Simulation summary

Formula, System, Functional, Remark, Result
interstitial H in amorphous In-Ga-Zn oxide (In:Ga:Zn = 1:2:1), mean over samples, HISS, a learned potential made the glass; not checked against measurements, "charge transition level ε(+1/-1) below the CBM using the lowest-energy site of each charge state (-1 state restricted to the hydride) -0.28 eV; trap depth below E_C of the (+1/-1) level, with the energetically preferred site taken for each charge -0.13 eV"
bare Mo(110), "reaction SiMe2(C2H4CF3)(NMe2) → C7H15F3NSi* + H* (by C-H scission; SiMe2(C2H4CF3)(NMe2) = (dimethylamino)dimethyl(3,3,3-trifluoropropyl)silane), 1.12 nm² cell", optB88-vdW//r²SCAN+rVV10, not checked against measurements, energy of the adsorbed products relative to the separated reactants -2.01 eV